Q: What does r2SCAN+rVV10 give for a Zr atom (in C4H12N2Zr; bonded to 2 N, and to 3 O of the surface) of the adsorbed product of the step O-H* + O-Zr(NMe2)3* → (O)2Zr(NMe2)2* + HNMe2 (earlier: Zr(NMe2)4 binds at O-H and loses NMe2 as HNMe2) on hydroxylated (0001) surface of hexagonal La2O3 with 10.0 OH groups per nm² (coverage 0.83 per nm²) (remark: one of several forms of this termination; the surface is metastable, as it has a lower form; the product may have lower forms)?
A: The shortest Zr-N bond distance is 2.12 Å, the longest Zr–N bond length is 2.19 Å, the distance from Zr to the nearest surface O atom is 1.95 Å, the d_max(Zr–O) to the surface is 2.26 Å and the z − z(top heavy atom of the adsorbate-free surface) is 1.0 Å.

Task: estimate the r2SCAN+rVV10 result for a Zr atom (bonded to 4 N) of intact adsorbed Zr(NMe2)4 on bare W(110) (coverage 0.88 per nm²) (remark: at best metastable, as a reacted form is lower).
Answer: shortest Zr-N bond distance 2.09 Å, longest Zr–N bond length 2.21 Å and z − z(top heavy atom of the adsorbate-free surface) 2.7 Å

Task: estimate the r2SCAN+rVV10 result for a Zr atom (in C6H18N3Zr; bonded to 3 N, and to N of the surface) of the adsorbed product of the step Zr(NMe2)4 → Zr(NMe2)3* + NMe2* on clean (100)-oriented TiN surface (coverage 0.86 per nm²) (remark: the program warned about the relaxation's electronic state; the product may have lower forms).
Answer: shortest Zr-N bond distance 2.05 Å, longest Zr–N bond length 2.17 Å, distance from adsorbate Zr to the bonded surface N atom 2.12 Å and z − z(top heavy atom of the adsorbate-free surface) 2.2 Å